Simulation summary

At the PBE+D3(BJ) level, rhombohedral TaAsI [R3m] (at 1 GPa) shows an a of 3.507 Å, a cell parameter along the c axis of 37.60 Å, a calculated density of 9.524 g/cm3, an average nearest-neighbor distance of 2.704 Å and an avg. NN distance at the I site (3 neighbors) of 2.816 Å.